the gas-phase reaction BHCl2 → BHCl + Cl was studied in a collision-limit estimate on CCSD(T)//PBE0-D3(BJ) (remark: not checked against measurements), where its log₁₀ of the upper-bound high-pressure-limit rate coefficient in s⁻¹ at 200 °C equals -38.4, its log₁₀ of the upper-bound high-pressure-limit rate coefficient in s⁻¹ at 300 °C equals -28.7 and its log₁₀ of the upper-bound high-pressure-limit rate coefficient in s⁻¹ at 400 °C equals -21.9.